When rhombohedral Sc<sub>4</sub>CuZnAl<sub>2</sub> (R-3m, rhombohedral) is calculated with r2SCAN meta-GGA, the mean imaginary dielectric constant ε₂ due to interband transitions at wavelengths of 800 to 2500 nm is 18.
We ran r2SCAN meta-GGA on tetragonal Zr<sub>2</sub>WZn (P4/mmm, tetragonal) and found that its density of states at the Fermi level with spin-orbit coupling is 0.85 per eV per atom and its E<sub>coh</sub> with spin-orbit coupling is 5.13 eV/atom.
When tetragonal VGeAs (P4/nmm, tetragonal) is calculated with r2SCAN meta-GGA, the mean Bader effective charge Q<sub>B</sub> of V is 1.09 e, the mean Bader effective charge Q<sub>B</sub> of Ge is -0.38 e and the mean Bader effective charge Q<sub>B</sub> of As is -0.70 e.
When orthorhombic Ba<sub>3</sub>MgZn (Cmcm, orthorhombic) is calculated with r2SCAN meta-GGA, the imaginary dielectric function ε<sub>2</sub> (interband only) at 0.5 eV is 42, the imaginary dielectric function ε<sub>2</sub> (interband only) at 0.75 eV is 36, the imaginary dielectric function ε<sub>2</sub> (interband only) at 1 eV is 26, the imaginary dielectric function ε<sub>2</sub> (interband only) at 1.25 eV is 17, the imaginary dielectric function ε<sub>2</sub> (interband only) at 1.5 eV is 14 and the imaginary dielectric function ε<sub>2</sub> (interband only) at 2 eV is 9.3.
When orthorhombic Ca<sub>3</sub>PbS<sub>4</sub> (Pmmm, orthorhombic) is calculated with r2SCAN meta-GGA, the formation enthalpy is -2.0 eV/atom.
When tetragonal WNi<sub>12</sub>Ge<sub>3</sub> (P4/mmm, tetragonal) is calculated with r2SCAN meta-GGA, the minimum nickel–germanium bond distance d<sub>min</sub> is 2.46 angstrom, the shortest Ni–Ni distance is 2.50 angstrom and the minimum tungsten–nickel bond distance d<sub>min</sub> is 2.51 angstrom.
When tetragonal LaPdBeN (P4/nmm, tetragonal) is calculated with r2SCAN meta-GGA, the mean imaginary dielectric constant ε₂ due to interband transitions at wavelengths of 800 to 2500 nm is 5.8.
We ran r2SCAN meta-GGA on Mn3Fe5 (Cmmm) and found that its cell volume per atom is 12 A^3/atom.
When tetragonal SrPt<sub>2</sub>GaGe (P4/nmm, tetragonal) is calculated with r2SCAN meta-GGA, the Pt 5d electron count per atom (filled states) is 9.1, the occupied Pt 5d band center relative to the Fermi level is -3.63 eV, the Ga 4s electron count per atom (filled states) is 1.4, the occupied Ga 4s band center relative to the Fermi level is -6.84 eV, the Ga 4p electron count per atom (filled states) is 2.3 and the occupied Ga 4p band center relative to the Fermi level is -3.39 eV.
When tetragonal La<sub>2</sub>Pd<sub>3</sub>ZnAs<sub>4</sub> (P-4m2, tetragonal) is calculated with r2SCAN meta-GGA, the mean imaginary dielectric constant ε₂ due to interband transitions at wavelengths of 800 to 2500 nm is 27.
When monoclinic Na<sub>2</sub>HfSi<sub>4</sub>O<sub>11</sub> (C2/c, monoclinic) is calculated with r2SCAN with spin–orbit coupling, the VB spin splitting is 0.00 meV, the coefficient α of the SOC-induced valence-band spin splitting is 0.00 eV Å, the spin-splitting energy ΔE (CB) is 0.00 meV and the conduction-band spin-splitting coefficient α is 0.00 eV Å.
We ran r2SCAN meta-GGA on Cu5Te6 (C2/m) and found that its electronic DOS at the Fermi energy is 0.53 per eV per atom.
When hexagonal FrLi(NH<sub>2</sub>)<sub>2</sub> (P6<sub>2</sub>22, hexagonal) is calculated with r2SCAN meta-GGA, the formation enthalpy is -0.5 eV/atom.
When monoclinic La<sub>2</sub>SnTe (C2/c, monoclinic) is calculated with r2SCAN+rVV10, the mean Bader effective charge Q<sub>B</sub> of La is 1.53 e, the mean Bader effective charge Q<sub>B</sub> of Sn is -1.72 e and the mean Bader effective charge Q<sub>B</sub> of Te is -1.34 e.
We ran r2SCAN+rVV10 on triclinic C<sub>15</sub>H<sub>12</sub>N<sub>2</sub>O<sub>4</sub>S (P-1, triclinic) and found that its EFG tensor eigenvalue V<sub>zz</sub> for S is 17.5 ×10²¹ V/m², its quadrupole asymmetry parameter for sulfur is 0.81, its abs(C<sub>Q</sub>) for S is 29.4 MHz and its highest S NQR frequency is 16.2 MHz.
We ran r2SCAN+U on F8 Na1 Sr2 U1 (I4/mmm, tetragonal) and found that its U local moment is 2.57 μB.
We ran r2SCAN meta-GGA on V3RhIr2 (P4/mmm) and found that its ratio of absorption cross-section to particle volume for a small sphere suspended in water at wavelengths of 400 to 700 nm is 7.8 μm²/μm³ and its ratio of absorption cross-section to particle volume for a small sphere suspended in water at wavelengths of 700 to 1350 nm is 3.8 μm²/μm³.
We ran r2SCAN meta-GGA on hexagonal SrPdAu<sub>4</sub> (P-6m2, hexagonal) (remark: metallic, and in good metals electrons carry most of the heat) and found that its electronic thermal conductivity κ<sub>e</sub> at 300 K estimated using the Wiedemann-Franz law is 55 W/(m·K), its B/G is 2.95, its longitudinal wave speed c<sub>L</sub> is 3.49 km/s, its v<sub>t</sub> is 1.68 km/s, its Debye sound velocity v<sub>D</sub> is 1.89 km/s, its θ<sub>D</sub> is 205 K and its amorphous limit of the lattice thermal conductivity is 0.51 W/(m·K).
When monoclinic Nd<sub>2</sub>ZnMnO<sub>6</sub> (C2/m, monoclinic) is calculated with r2SCAN+U, the m*<sub>DOS</sub> (electrons) is 1.2 m_0, the effective density of states in the conduction band at 300 K is 3.2e+19 cm⁻³, the energy of the next same-spin conduction band above the lowest conduction band is 0.58 eV, the m<sub>h</sub>* is 1.2 m_0, the hole DOS mass m<sub>dh</sub> is 2.9 m_0 and the VB effective density of states at 300 K is 1.2e+20 cm⁻³.
We ran r2SCAN meta-GGA on orthorhombic CaIrIn<sub>4</sub> (Cmcm, orthorhombic) and found that its Ir 5d electron count per atom (filled states) is 8.3, its occupied Ir 5d band center relative to the Fermi level is -2.35 eV, its In 5s electron count per atom (filled states) is 1.2, its occupied In 5s band center relative to the Fermi level is -5.53 eV, its In 5p electron count per atom (filled states) is 2.1 and its occupied In 5p band center relative to the Fermi level is -3.08 eV.
We ran r2SCAN+rVV10 on Ho2CdS4 (Fd-3m) and found that its CBM effective mass is 0.27 m_0.
When trigonal Cs<sub>3</sub>RbAu<sub>6</sub>S<sub>5</sub> (P31m, trigonal) is calculated with r2SCAN+rVV10, the mean Bader effective charge Q<sub>B</sub> of Cs is 0.81 e, the mean Bader effective charge Q<sub>B</sub> of Rb is 0.84 e, the mean Bader effective charge Q<sub>B</sub> of Au is -0.03 e and the mean Bader effective charge Q<sub>B</sub> of S is -0.63 e.
We ran r2SCAN meta-GGA on KGa3 (I-4m2) and found that its effective mass of conduction electrons within the a–b plane is 0.63 m_0 and its electron effective mass along [001] is 1.8 m_0.
We ran r2SCAN meta-GGA on hexagonal Zr<sub>3</sub>Ir<sub>2</sub>PdZn<sub>3</sub> (P-62m, hexagonal) and found that its perceptual lightness L* is 77, its CIELAB a* is -4, its CIELAB b* (+ yellow, − blue) is -1 and its chroma (C*<sub>ab</sub>) is 4.